DFT results

Task: estimate the DFT-LDA result for P substituting for In in thortveitite-type In2Ge2O7 [C2/m] (1 in 6) (remark: doubtful: it includes the strain energy of another functional's geometry).
Answer: substitution energy 2.30 eV

Task: estimate the HSE06 hybrid DFT result for In substituting for Mg in Mg3Rh3Ge [R-3m] (1 in 12) (remark: doubtful: it includes the strain energy of another functional's geometry).
Answer: substitution energy 0.31 eV

Task: estimate the SevenNet-0 (machine-learned potential) result for magnesium-site molybdenum in wurtzite magnesium telluride (1 in 24).
Answer: substitution energy 3.31 eV

Q: What does r2SCAN meta-GGA give for arsenic-site selenium (site 2 of 2) in monoclinic Ba2GeAs2 [#14] (1 in 16)?
A: The substitution energy is -0.76 eV.

Task: estimate the r2SCAN meta-GGA result for carbon-site germanium in hexagonal AuNb2C [#194] (1 in 8).
Answer: substitution energy 4.11 eV

Task: estimate the r2SCAN meta-GGA result for sodium-site lithium in rhombohedral Tl2LaNaI6 [#146] (1 in 4).
Answer: substitution energy 0.31 eV

Task: estimate the DFT (PBEsol) result for Bi substituting for Mo in W3MoCrN5 [P3m1] (1 in 4).
Answer: substitution energy 4.59 eV

Q: What does r2SCAN meta-GGA give for titanium-site vanadium in hexagonal Nb2Ti3Ge3 [#193] (1 in 12)?
A: The substitution energy is 0.90 eV.

Task: estimate the HSE06 hybrid DFT result for manganese-site palladium in Cu2Sb-type manganese aluminum germanide (1 in 8) (remark: doubtful: it includes the strain energy of another functional's geometry).
Answer: substitution energy -1.56 eV

Task: estimate the r2SCAN meta-GGA result for platinum-site tin in cubic Pt3NaO4 [#223] (1 in 12).
Answer: substitution energy -1.88 eV

Q: What does HSE06 hybrid DFT give for yttrium-site scandium in B1 yttrium nitride (1 in 16) (remark: doubtful: it includes the strain energy of another functional's geometry)?
A: The substitution energy is -0.02 eV.

Task: estimate the rev-vdW-DF2 result for germanium-site lithium (next to 3 Se and 3 Te) in rhombohedral ordered Sn0.5Ge0.5Se0.25Te0.75 [#160] (1 in 8).
Answer: substitution energy -1.18 eV

Q: What does r2SCAN meta-GGA give for phosphorus-site silicon (site 1 of 3) in triclinic In3P2As [#1] (1 in 12) (remark: doubtful)?
A: The substitution energy is 1.80 eV.

Q: What does HSE06 hybrid DFT give for ruthenium-site copper in tetragonal RuV5Ge2 [#115] (1 in 4)?
A: The substitution energy is 2.48 eV.

Q: What does DFT (PBEsol) give for zinc-site copper in monoclinic Sn2ZnBa [#15] (1 in 8)?
A: The substitution energy is -0.02 eV.

Q: What does r2SCAN meta-GGA give for rubidium-site strontium (site 2 of 2) in monoclinic SnThRb2S4 [#10] (1 in 8)?
A: The substitution energy is 0.16 eV.

Task: estimate the SG4 result for tin-site indium in tetragonal SnCu2 [#129] (1 in 8) (remark: doubtful: it includes the strain energy of another functional's geometry).
Answer: substitution energy 0.31 eV

Task: estimate the r2SCAN meta-GGA result for silicon-site tin (site 4 of 9) in monoclinic ordered Ge2.5Si4.5C [#6] (1 in 18).
Answer: substitution energy 0.97 eV

Q: What does SevenNet-l3i5 (machine-learned potential) give for oxygen-site fluorine in rhombohedral ZnCa3O [#166] (1 in 7)?
A: The substitution energy is 0.17 eV.

Q: What does DFT-LDA give for arsenic-site chlorine in chalcopyrite zinc germanium arsenide [#122] (1 in 16) (remark: doubtful: it includes the strain energy of another functional's geometry)?
A: The substitution energy is 0.19 eV.

Task: estimate the BLYP result for sulfur-site nitrogen (5-fold site) in orthorhombic SnMn2S4 [#65] (1 in 16) (remark: doubtful: it includes the strain energy of another functional's geometry).
Answer: substitution energy 1.90 eV

Q: What does PET-OMat-S (machine-learned potential) give for Bi substituting for Sn in BeCu2SnSe4 [I-4] (1 in 4)?
A: The substitution energy is 0.80 eV.

Q: What does r²SCAN+D3(BJ)-ATM give for bismuth-site calcium (site 2 of 2) in rhombohedral Bi3Se4 [#166] (1 in 12)?
A: The substitution energy is -4.06 eV.

Q: What does r²SCAN+rVV10 give for barium-site calcium in orthorhombic SnAu3Ba2Sb4 [#21] (1 in 6) (remark: doubtful: it includes the strain energy of another functional's geometry)?
A: The substitution energy is 1.30 eV.